First-principles data

## (011) orthorhombic NaAgGe surface (Imm2)
r2SCAN results
remark: on the NaGe side of (011), next to Ge
EFS(H2 dissociation, adjacent fragments, r²SCAN): -0.35 eV

## (201) monoclinic Gd4Ni3C5 surface (C2/m)
r2SCAN results
remark: on (201), next to Gd and Ni
EFS(H2 dissociation, adjacent fragments, r²SCAN): -1.07 eV

## (0001) trigonal NaMg3Al8 surface (P3m1)
r2SCAN results
remark: on the first side of (0001), nearest to Al
EFS(H2 dissociation, adjacent fragments, r²SCAN): -0.02 eV

## (0001) hexagonal DyEr3 surface (P6_3/mmc)
r2SCAN results
remark: on (0001), next to Dy and Er
EFS(H2 dissociation, adjacent fragments, r²SCAN): -2.17 eV

## (010) monoclinic Cu2CdGeSe3S surface (Cm)
r2SCAN results
remark: on (010), next to Cd, Cu and Se
EFS(H2 dissociation, adjacent fragments, r²SCAN): 0.03 eV

## Cu2CdGeTe3Se (Cm), (010) surface
r2SCAN results
remark: on (010), next to Cd, Cu and Te
EFS(H2 dissociation, adjacent fragments, r²SCAN): 0.34 eV

## (11-21) hexagonal NbMnSi surface (P-62m)
r2SCAN results
remark: on the MnSi side of (11−21), nearest to Mn
EFS(H2 dissociation, adjacent fragments, r²SCAN): -1.80 eV

## (031) orthorhombic YPdGe surface (Imm2)
r2SCAN results
remark: on the Y3Pd2Ge side of (031), next to Pd and Y
EFS(H2 dissociation, adjacent fragments, r²SCAN): -0.65 eV

## V5Ge3B (P63/mcm), (10-10) surface
r2SCAN results
remark: on (10−10), next to V
EFS(H2 dissociation, adjacent fragments, r²SCAN): -1.40 eV

## ZrTa3B4 (Pmm2), (001) surface
r2SCAN results
remark: on the Ta side of (001), next to Ta
EFS(H2 dissociation, adjacent fragments, r²SCAN): -2.08 eV
r2SCAN TS energy for H2 dissociation relative to the gas-phase molecule and clean surface: -0.65 eV

## (10-12) hexagonal Mn5Ge3 surface (P6_3/mcm)
r2SCAN results
remark: on (10−12), next to Ge and Mn
EFS(H2 dissociation, adjacent fragments, r²SCAN): -0.05 eV

## MgGeAs2 (I-42d), (102) surface
r2SCAN results
remark: on (102), next to As and Ge
EFS(H2 dissociation, adjacent fragments, r²SCAN): -0.84 eV

## (010) monoclinic Zr2AlGe surface (P2_1/m)
r2SCAN results
remark: on (010), next to Al and Zr
EFS(H2 dissociation, adjacent fragments, r²SCAN): -1.38 eV

## CeNiC2 (Amm2), (111) surface
r2SCAN results
remark: on the CeNi side of (111), next to Ce and Ni
EFS(H2 dissociation, adjacent fragments, r²SCAN): -1.12 eV

## (10-10) trigonal Sc6Mg2O surface (P-3m1)
r2SCAN results
remark: on (10−10), nearest to Mg and Sc
EFS(H2 dissociation, adjacent fragments, r²SCAN): -1.93 eV

## Zr3Cu3O (Fd-3m), (111) surface
r2SCAN results
remark: on the Zr side of (111), next to Cu and Zr
EFS(H2 dissociation, adjacent fragments, r²SCAN): -1.89 eV

## NdDy3 (P63/mmc), (0001) surface
r2SCAN results
remark: on (0001), next to Dy and Nd
EFS(H2 dissociation, adjacent fragments, r²SCAN): -2.03 eV

## PbYO (P4/nmm), (001) surface
r2SCAN results
remark: on the Y side of (001), next to Y
EFS(H2 dissociation, adjacent fragments, r²SCAN): -1.52 eV
r2SCAN TS energy for H2 dissociation relative to the gas-phase molecule and clean surface: -0.02 eV

## (001) scheelite LuVO4 surface
r2SCAN results
remark: on (001), nearest to O and V
EFS(H2 dissociation, adjacent fragments, r²SCAN): 0.67 eV

## (010) monoclinic Hg2CdS3 surface (Cc)
r2SCAN results
remark: on (010), next to Cd and S
EFS(H2 dissociation, adjacent fragments, r²SCAN): 0.76 eV

## (010) monoclinic Ti5TaC3 surface (C2/m)
r2SCAN results
remark: on (010), next to Ti
EFS(H2 dissociation, adjacent fragments, r²SCAN): -2.26 eV

## (110) cubic Ta3Al2C surface (P4_132)
r2SCAN results
remark: on (110), next to Al and Ta
EFS(H2 dissociation, adjacent fragments, r²SCAN): -1.76 eV

## (10-1) monoclinic AgAl3As2Te2 surface (C2)
r2SCAN results
remark: on (10−1), nearest to Al and Te
EFS(H2 dissociation, adjacent fragments, r²SCAN): -0.08 eV

## (130) orthorhombic V3GaN surface (Cmcm)
r2SCAN results
remark: on (130), next to Ga and V
EFS(H2 dissociation, adjacent fragments, r²SCAN): -1.18 eV